SrCrF6 (R-3m, no. 166) | DFT (LDA) | transverse wave speed c_T in a polycrystalline solid: 2.913 km s⁻¹ | θ_D from the mean sound velocity: 430.6 K
Pt3AuSn8 (R-3, no. 148), at 3 GPa | DFT-PBEsol | electronic density of states near the Fermi level (within about 0.4 eV): 0.485 states/eV per atom
Al4BAs5 (I-4m2, no. 119) | GFN1-xTB (tight binding) | V/N: 19.8 A^3/atom
Ge7C (P-43m, no. 215) | optB88-vdW | electronic density of states near the Fermi level (within about 0.2 eV): 0.096 states/eV per atom
Y2Ni4AlSi3 (P-4m2, no. 115) | DFT-r2SCAN | unit-cell parameter a: 3.948 angstrom | lattice parameter c: 9.599 angstrom | ρ_calc: 5.813 g/cc | avg. NN distance r_NN: 2.453 angstrom | shortest center-to-vertex distance in the Ni coordination polyhedron: 2.285 angstrom | longest center-to-vertex distance in the Ni coordination polyhedron: 2.364 angstrom
CBrAs (R3m), -0.5% biaxial strain in the (0001) plane | rVV10 | V/N: 28.2 A^3/atom
ScTaP2 (P4/mmm, no. 123) | RPA@r2SCAN | formation energy: -1.04 eV per atom
CaPdPtGe2 (I-4m2, no. 119) | MACE-MPA-0 (machine-learned potential) | bulk modulus B_0: 86 GPa
Zn3CdHfO6 (R3m, no. 160) | r2SCAN-L (remark: doubtful: it includes the strain energy of another functional's geometry) | formation energy: -1.77 eV per atom
Nb5CoRu5Pt (Imm2, no. 44) | DFT-r2SCAN | unit-cell parameter a: 4.306 angstrom | lattice constant b: 12.83 angstrom | lattice parameter c: 6.628 angstrom | ρ_calc: 11.10 g/cc | avg. NN distance r_NN: 2.603 angstrom
SrRhGaO6 (P312, no. 149) | DFT-r2SCAN | formation energy: -1.44 eV per atom
Ag4SnTe4 (I-42m, no. 121) | DFT-HSE06 | electronic density of states near the Fermi level (within about 0.2 eV): 0.303 states/eV per atom
SrEu4Mg (P4/mmm) | DFT-r2SCAN | V/N: 41.5 A^3/atom
SrPtI6 (R-3m, no. 166) | optB88-vdW | theoretical minimum direct band gap: 0.245 eV
NbV2Si (Ama2), +0.5% biaxial strain in the (100) plane | DFT (LDA) | theoretical band gap: 0.00 eV
HfFe6Ge6 (P6/mmm, no. 191), (10-10) plane strained biaxially by -2.4% | PET-OMat-S (machine-learned potential) | strain energy: 11.96 meV atom⁻¹ | average in-plane stress (tensile positive): -6.107 GPa